Formula & Symmetry & System & Theory & Remark & Result \\
\hline
hydroxylated (-111) surface of monoclinic HfO$_{2}$ (2.3 terminal OH/nm², 2.3 bridging OH/nm², 2.3 H$_{2}$O/nm²) & - & Hf atom (in C12H33HfN4; bonded to 4 N, and to 2 O of the surface) of reacted Hf(NEtMe)4 (turned into C12H33HfN4 (with H from the slab, on Hf and O)), coverage 0.76 per nm² & HSE06 ΔSCF on r2SCAN+rVV10 geometries & its lab check passed, but had no case like this; other products may be lower; less sure for a transition metal in a compound & Hf 4f7/2 binding energy shift relative to the substrate peak -0.06 eV \\
a Ge dangling bond (backed by two Ge and one O) near the interface of HfO2 on Ge(001) & - & 0.4 Å into the Ge from interface 2, the lower (001) face of Ge against HfO2, total charge -1, reaction: Ge-H + H in a bond of the channel → bare Ge + H2 & HISS & one path at one site in one model; the bonds that change differ from those named; may include a change elsewhere in the stack; the reactants have a lower arrangement; not checked against measurements & forward barrier height 0.93 eV \\
bare Cu(110) surface & - & ordered monolayer of the carboxylic acid C9H18O2 (R-COOH → RCOO* + ½ H2, R = octyl), 5.58 molecules per nm², 1 per cell & rev-vdW-DF2 & not checked against measurements & bare-surface work function Φ$_{0}$ 4.74 eV \\
alpha-Al2O3 & R-3c & Zn on Al's site next to interstitial Cu, charge +1, spin 1/2, about C1 symmetry, nucleus: O with 4 Al at 1.91 to 2.10 Å and 1 Cu at 1.97 Å, 1.97 Å from the atom with the most spin & r2SCAN on HSE06 geometries & in a test radical the isotropic part was over 25% off the all-electron value & ¹⁷O A$_{iso}$ -32.5 MHz; anisotropic part b of the ¹⁷O hyperfine interaction (A∥ = a$_{iso}$ + 2b) -14.7 MHz \\
Ta(110) clean surface & - & reaction NMe2* → MeN=CH2* + H* (ligand's decomposition on a metal; following HNMe2 → NMe2* + H), 1.23 nm² cell & RPBE//r2SCAN+rVV10 & the saddle may be that of another motion; the starting surface has a lower form & reaction barrier, largest energy increase from a minimum to a saddle 0.13 eV \\
ordered Hf$_{0.5}$Zr$_{0.5}$O$_{2}$ & #7 & hydrogen–aluminum defect pair ($\mathrm{H_{i}}$–$\mathrm{Al_{Hf}}$), polar orthorhombic phase, Hf and Zr in alternate (001) planes, charge -1, spin 1/2, about C1 symmetry, nucleus: O with 2 Hf at 2.03 to 2.16 Å and 1 Zr at 2.12 Å, 3.52 Å from the atom with the most spin & r2SCAN on HSE06 geometries & this charge is never the stable one; in a test radical the isotropic part was over 25% off the all-electron value & ¹⁷O A$_{iso}$ -20.9 MHz; anisotropic part b of the ¹⁷O hyperfine interaction (A∥ = a$_{iso}$ + 2b) -3.20 MHz \\
bilayer of BiTeCl (Te-Bi-Cl from the bottom) sliding from AbC AbC to AbC BcA stacking & - & sites lettered from the bottom, anions in capitals & DFT-LDA & not checked against measurements & interlayer shear strength τ$_{s}$ out of AbC AbC stacking 356 MPa \\
TiO$_{2}$(101) (anatase, clean surface) & - & F atom (bonded to Xe, and to Ti of the surface) of intact adsorbed XeF2, coverage 0.86 per nm² & r2SCAN ΔSCF on r2SCAN+rVV10 geometries & its lab check passed, but had no case like this; at best metastable, as a reacted form is lower; less sure, as electrons probably drifted into a level that the hole pulls down & F 1s core ionization energy (relative to the vacuum level of the surface with no adsorbate, calibrated using one experimental peak) 691.05 eV \\
AlN (aluminum nitride) & - & yttrium–germanium defect pair ($\mathrm{Y_{Al}}$–$\mathrm{Ge_{Al}}$), charge 0, spin 1/2, about C1 symmetry, nucleus: Al with 4 N at 1.87 to 1.90 Å, 3.17 Å from the atom with the most spin & DD-PBE0 on HSE06 geometries & this charge is never the stable one & ²⁷Al C$_{Q}$ -1.95 MHz; integrated spin magnetization in the atom's Voronoi volume 0.011 electrons \\
amorphous In-Ga-Zn oxide (In:Ga:Zn = 4:1:1) & - & O atom (bonded to 3 In; 3.81 Å from the defect) at interstitial H (charge -1; as H on metal; nearest metals In at 1.8 Å, In at 2.1 Å, Zn at 3.0 Å, In at 3.1 Å and In at 3.4 Å) & HSE06 on r2SCAN geometries & such values missed their lab check; a learned potential made the glass; usually not the lowest form at this charge & C_Q (e²qQ/h) of ¹⁷O 3.63 MHz \\
V_As centre in the near-interface region of Al$_{2}$O$_{3}$ on cation-terminated In$_{0.5}$Ga$_{0.5}$As(001) & - & 4.9 Å into the In0.5Ga0.5As from interface 1, the upper cation-terminated (001) face of In0.5Ga0.5As against Al2O3, at a site bonded to 2 Ga + 2 In & hybrid DFT (HSE06) & one site in one model; shallow levels aren't counted; includes a wider rearrangement of the stack & stable charge state across the In$_{0.5}$Ga$_{0.5}$As band gap 1 e \\
cubic Y2O3 & Ia-3 & Ni on Y's site, charge -1, spin 1, on the Y site with 6 O at a mean 2.28 Å, about S6 symmetry & hybrid DFT (HSE06) & - & total nickel spin population 1.77 electrons; total oxygen spin population 0.21 electrons; total yttrium spin population 0.01 electrons \\
Se_N-doped cubic BN (F-43m) at 3.12% N-site occupancy (2.7×10^21 cm^-3) & - & periodic array of neutral dopants, at the undoped r2SCAN lattice, no spin-orbit coupling & DFT (r2SCAN) & the same calculation in HSE06 missed its lab check & calculated ΔE$_{g}$ (undoped host, same electron density, jellium background) -0.023 eV; electron optical mass in the jellium-doped pure host at equal carrier density 0.441 m_e; unscreened plasma energy ħω_p of the undoped host at the same electron density in jellium 2.88 eV \\
the reaction Ru(Me-amd)2(CO)2* → Ru(Me-amd)(CO)2* + Me-amd* on Ru(0001) precovered with 5.0 O per nm² & - & 1.59 nm² cell, Me-amd: N,N'-dimethylacetamidinate & harmonic transition-state theory on rev-vdW-DF2 & this method missed its lab check on clean surfaces' barriers; may be too fast, as any rise to the separated fragments isn't counted & log10 of the forward rate coefficient in s⁻¹ at 200 °C 8.4; log10 of the forward rate coefficient in s⁻¹ at 300 °C 9.3; log10 of the forward rate coefficient in s⁻¹ at 400 °C 9.9; log10(s$_{r}$) at 300 °C, with s$_{r}$ the reactive sticking coefficient without blocking by the layer 0.0 \\
cubic GaAs (gallium(III) arsenide) & #216 & V_As at the As core of the vacancy-type Frank partial, Burgers vector 1/3⟨111⟩, line along ⟨110⟩, fault plane (111), lowest core structure found, one defect per 16.0 Å of line & DFT (r2SCAN) & - & distance of the lowest-energy site from the dislocation core centre, charge state +1 1.4 angstrom; excess Voronoi volume of its most stable site in the clean dislocation core, for charge state +1 0.8 % \\
adsorbed AlH$_{2}$F on Al-terminated NiAl(100) & - & - & optB88-vdW//rev-vdW-DF2 & the same calculation in rev-vdW-DF2 missed its lab check on binding energies & adsorption free energy in the harmonic approximation at 200 °C and 10 Pa -1.29 eV; adsorption free energy in the harmonic approximation at 300 °C and 10 Pa -1.04 eV; adsorption free energy in the harmonic approximation at 400 °C and 10 Pa -0.79 eV \\